First-principles data

Task: estimate the PBEsol result for ZrO2 (polar orthorhombic Pca2₁) doped with Al on 6.25% of the cation sublattice and charge-balanced by vacancies on 1.56% of O sites ((001) film, +1% biaxial strain, Zr30Al2O63 SQS cell, single domain, axis 1 = long axis, axis 3 ∥ P (fluorite reference)) (remark: not checked against measurements).
Answer: stiffness tensor element c11 272 GPa, stiffness tensor element c22 353 GPa, stiffness tensor element c33 361 GPa, stiffness tensor element c23 122 GPa, stiffness tensor element c13 91 GPa and stiffness tensor element c12 100 GPa

Q: What does r2SCAN+rVV10 give for polar o-ZrO2 co-doped on the cation sublattice with Y (3.12%) and V (3.12%) (fully relaxed, one Zr30YVO64 special quasirandom structure (SQS), single-domain, x_1 along the long axis and x_3 along P, with P referenced to fluorite) (remark: not checked against measurements)?
A: The stiffness tensor element c11 is 322 GPa, the stiffness tensor element c22 is 369 GPa, the stiffness tensor element c33 is 364 GPa, the stiffness tensor element c23 is 122 GPa, the stiffness tensor element c13 is 96 GPa and the stiffness tensor element c12 is 123 GPa.

Q: What does r2SCAN give for polar orthorhombic (Pca21) ZrO2 with Ca on 3.12% of the cation sites and Nb on 6.25% of the cation sites (stress-free, one quasi-random Zr29Nb2CaO64 cell, single domain, axis 1 the long one and 3 along the polarization as counted from fluorite) (remark: not checked against measurements)?
A: The stiffness tensor element c11 is 333 GPa, the stiffness tensor element c22 is 374 GPa, the stiffness tensor element c33 is 368 GPa, the stiffness tensor element c23 is 121 GPa, the stiffness tensor element c13 is 96 GPa and the stiffness tensor element c12 is 126 GPa.

Q: What does PBEsol give for wurtzite-structure AlN with 8.33% of its cation sites occupied by In (zero stress, single Al44In4N48 SQS, monodomain state) (remark: not checked against measurements)?
A: The stiffness tensor element c11 is 358 GPa, the stiffness tensor element c12 is 133 GPa, the stiffness tensor element c13 is 105 GPa, the stiffness tensor element c33 is 345 GPa and the stiffness tensor element c44 is 103 GPa.

Q: What does LDA give for polar orthorhombic (Pca21) ZrO2 ((001) film, -1% biaxial strain, single domain, axis 1 = long axis, axis 3 ∥ P (fluorite reference)) (remark: not checked against measurements)?
A: The stiffness tensor element c11 is 437 GPa, the stiffness tensor element c22 is 399 GPa, the stiffness tensor element c33 is 392 GPa, the stiffness tensor element c23 is 143 GPa, the stiffness tensor element c13 is 142 GPa and the stiffness tensor element c12 is 191 GPa.

Task: estimate the HSE06 result for polar orthorhombic (Pca21) Hf0.5Zr0.5O2 with Al on 12.5% of the cation sites, Ti on 6.25% of the cation sites and compensating vacancies on 3.12% of the O sites (stress-free, one quasi-random Hf13Zr13Al4Ti2O62 cell, single domain, axis 1 the long one and 3 along the polarization as counted from fluorite) (remark: not checked against measurements; the polar phase is strongly distorted; a more distorted form of the stress-free polar phase is lower).
Answer: stiffness tensor element c11 178 GPa, stiffness tensor element c22 316 GPa, stiffness tensor element c33 273 GPa, stiffness tensor element c23 95 GPa, stiffness tensor element c13 -1 GPa and stiffness tensor element c12 79 GPa

Task: estimate the LDA result for Hf0.5Zr0.5O2 (polar orthorhombic Pca2₁) doped with Y on 6.25% of the cation sublattice and charge-balanced by vacancies on 1.56% of O sites ((111) film, 0% biaxial strain, Hf15Zr15Y2O63 SQS cell, single domain, axis 1 = long axis, axis 3 ∥ P (fluorite reference)) (remark: not checked against measurements).
Answer: stiffness tensor element c11 395 GPa, stiffness tensor element c22 391 GPa, stiffness tensor element c33 382 GPa, stiffness tensor element c23 135 GPa, stiffness tensor element c13 133 GPa and stiffness tensor element c12 166 GPa

Q: What does r2SCAN+rVV10 give for Hf0.5Zr0.5O2 (polar orthorhombic Pca2₁) doped with Y on 12.5% of the cation sublattice and charge-balanced by vacancies on 3.12% of O sites ((111) film, -2% biaxial strain, Hf14Zr14Y4O62 SQS cell, single domain, axis 1 = long axis, axis 3 ∥ P (fluorite reference)) (remark: not checked against measurements)?
A: The stiffness tensor element c11 is 380 GPa, the stiffness tensor element c22 is 402 GPa, the stiffness tensor element c33 is 403 GPa, the stiffness tensor element c23 is 145 GPa, the stiffness tensor element c13 is 140 GPa and the stiffness tensor element c12 is 165 GPa.